Calculated properties

kotoite (trimagnesium diborate), Cl atom occupying an O lattice site (Cl_O), site multiplicity 8, Wyckoff letter h, frac. coords 0.2 0.7 0.36 by r2SCAN with HSE06 band edges -> zero-phonon line for hole capture in charge state -1 4.78 eV, E_rel (h⁺ capture at q = -1) 1.99 eV, average vibrational quantum for hole capture by a center of charge -1 114 meV, lower bound on the HR factor for hole capture at charge -1 17.4, classical activation energy for non-radiative capture of a hole by the defect with charge -1 0.98 eV, Eem (radiative h⁺ capture, initial charge -1) 2.79 eV
ordered Ga1.5Al0.5O3 in P-1, Mg atom occupying a Ga lattice site (Mg_Ga), on the 2i (0.08, 0.32, 0.19) site by r2SCAN with HSE06 band edges (remark: further charges may be stable) -> no-phonon line energy for electron trapping by the defect in charge state 0 3.30 eV, Franck–Condon relaxation energy on electron trapping by the 0 charge state 1.17 eV, mean energy of the phonons coupled to electron capture by a center of charge 0 62 meV, lower bound to the Huang-Rhys S factor for electron capture at a centre in charge state 0 18.8, classical NMP barrier (e⁻ capture, initial charge state 0) 0.97 eV, PL peak position for radiative electron capture by the 0 charge state 2.13 eV